Calculations on the AlN cluster model Al(OH)2(H2O)-NH2 in the intermediate state of its Al–N bond-breaking reaction with H3PO4 in water (3 further explicit waters, etchant at 1 mol/L, a path on which the metal first binds the new group; at this point: with the bond whole and a new group other than water on the metal) with ωB97M-V/SMD//B3LYP-D4 yield a Wiberg bond index of the Al–N bond to the leaving group of 0.35, a partial charge on the central Al from IAO population analysis of 1.45 e and an IAO charge on the leaving N of -0.81 e.